Calculated properties

compound  case  theory  remark  result
3-layer WS2 nanosheet with AbA CaC AbA interlayer registry  stacking notation starts at the bottom, capitals mark anions  DFT-LDA  not checked against measurements  mean electrostatic potential at layer 2's atoms minus layer 1's (from the bottom) 89.8 mV; mean electrostatic potential at layer 3's atoms minus layer 2's (from the bottom) -89.8 mV
4-layer stack of BN in Ab Bc Ca Ab stacking  stacking notation starts at the bottom, capitals mark anions  rev-vdW-DF2 with spin-orbit coupling  not checked against measurements  mean electrostatic potential at layer 2's atoms minus layer 1's (from the bottom) 162.6 mV; mean electrostatic potential at layer 3's atoms minus layer 2's (from the bottom) 141.3 mV; mean electrostatic potential at layer 4's atoms minus layer 3's (from the bottom) 108.0 mV
a 3-layer stack of WSe2 in AbA BcB CbC stacking  sites lettered from the bottom, anions in capitals  DFT-LDA  not checked against measurements  mean electrostatic potential at layer 2's atoms minus layer 1's (from the bottom) -50.2 mV; mean electrostatic potential at layer 3's atoms minus layer 2's (from the bottom) -14.5 mV
5-layer stack of MoS2 in AbA BcB CaC AcA BaB stacking  stacking notation starts at the bottom, capitals mark anions  rev-vdW-DF2 with spin-orbit coupling  not checked against measurements  mean electrostatic potential at layer 2's atoms minus layer 1's (from the bottom) -52.8 mV; mean electrostatic potential at layer 3's atoms minus layer 2's (from the bottom) -63.0 mV; mean electrostatic potential at layer 4's atoms minus layer 3's (from the bottom) -0.1 mV; mean electrostatic potential at layer 5's atoms minus layer 4's (from the bottom) 52.9 mV